Simulation summary

| Formula | Space group | Functional | Highest magnetic moment on any atom [μB] | Js [T] | Fermi-level spin polarization magnitude [%] | E(lowest non-FM order) − E(FM) [meV per magnetic atom] |
|---|---|---|---|---|---|---|
| LiMgTaO3 | Imm2 | r2SCAN+rVV10 | 0.33 | 0.00 | 0.00 | -18 |
| AcGe | Cmcm | r²SCAN | 0.12 | 0.00 | 0.00 | -32.2 |